scandium phosphate [Cmcm] by r2SCAN => total (electronic + ionic) dielectric constant 11.1
AgRhS2 [P21/m] by r2SCAN => total (electronic + ionic) dielectric constant 12.3